Simulation summary

(111)-oriented TiN with one NH on every N site of the next growth layer, Ga atom (in C2H6Ga; bonded to 2 C, and to 2 N of the surface) of the adsorbed product of the step N-H* + GaMe3 → N-GaMe2* + CH4, θ = 1.08 nm⁻² by r²SCAN ΔSCF on r²SCAN+rVV10 geometries (remark: not checked against measurements; an idealized termination; the product may have lower forms) => initial-state part of the Ga 2p3/2 shift (relative to Ga bonded to 3 C in gaseous GaMe3, after adding the adsorbate-free surface's work function) -1.37 eV